DFT results

DFT (PBE) predicts that Co2NiSi2 (P-4c2) has a ΔE_f of -0.13 eV atom⁻¹.